* Pt3YP (P4mm, #99): rSCAN DOS within ~0.2 eV of E_F 0.448 states/eV per atom
* In2TiY2 (Immm, #71): TM DOS within ~0.2 eV of E_F 0.825 states/eV per atom, spin polarisation of the electronic states near the Fermi level 8.12 %, maximum site-projected spin moment 0.968 μB
* 1T-PdSe2 (P-3m1, #164), [0001] axis strained uniaxially by -1%: HSE DOS within ~0.2 eV of E_F 0.298 states/eV per atom, average Fermi velocity 5.204 10⁵ m/s, energy difference ΔE with respect to the unstrained lattice 0.377 meV atom⁻¹, σ (uniaxial, tension positive) -0.222 GPa
* BiCe2O2 (I4/mmm, #139): PBEsol+SOC DOS within ~0.2 eV of E_F 2.448 states/eV per atom, maximum site-projected spin moment 0.497 μB, maximum absolute site-resolved orbital moment m_orb 0.576 μB
* TiPd7 (I4/mmm), +2.4% biaxial strain in the (100) plane: WC DOS within ~0.2 eV of E_F 0.780 states/eV per atom
* Nb2S (P4/nmm, #129), [110] axis strained uniaxially by +3%: HSE06+D3(BJ) DOS within ~0.2 eV of E_F 0.492 states/eV per atom, energy difference ΔE with respect to the unstrained lattice 15.42 meV atom⁻¹, σ (uniaxial, tension positive) 9.886 GPa
* Pt2ZrSSe5 (P3m1, #156): rVV10 DOS within ~0.2 eV of E_F 0.139 states/eV per atom, G_Hill 28.54 GPa, isotropic Young's modulus in the Voigt–Reuss–Hill (VRH) scheme 71.03 GPa, elastic stiffness c11 139.1 GPa, elastic stiffness c12 40.19 GPa, elastic stiffness c13 22.82 GPa
* MnIn2 (P4/mmm): LDA DOS within ~0.2 eV of E_F 0.878 states/eV per atom, average Fermi velocity 3.437 10⁵ m/s, spin polarisation of the electronic states near the Fermi level -27.81 %, maximum site-projected spin moment 2.792 μB
* Rh5Mg (P-62m, #189): HSE DOS within ~0.2 eV of E_F 0.594 states/eV per atom
* ordered Ba0.5Ca0.5CuZn (P-3m1, #164), in the BaCaAg2Zn2 lattice: LDA DOS within ~0.2 eV of E_F 0.654 states/eV per atom
* SnTi2 (I4/mmm, #139): GGA-PBEsol DOS within ~0.2 eV of E_F 1.067 states/eV per atom, average Fermi velocity 1.906 10⁵ m/s, direction-averaged Drude plasma frequency 2.636 eV, ab-plane unscreened plasma frequency 2.393 eV, Drude plasma frequency for light polarized along c 3.064 eV, ρ × λ (directional average) 16.13 10⁻¹⁶ Ω m²
* Nb3ZrC2N2 (P3m1, #156), in the TaNb3C2N2 lattice: HSE12+SOC DOS within ~0.2 eV of E_F 0.404 states/eV per atom